DFT results

At the DFT-LDA level, cubic ordered GeTe0.75Se0.25 in Pm-3m shows an E_f of -0.13 eV atom⁻¹.
At the DFT (PBEsol) level, AgCuNiSn in R-3m shows an E_f of -0.02 eV atom⁻¹.
According to DFT (PBEsol), rhombohedral VTiHf2N4 in R-3m has an E_f of -1.67 eV atom⁻¹.
According to r2SCAN meta-GGA, tetragonal Ga3ZnCa in I-4m2 has an E_f of -0.44 eV atom⁻¹.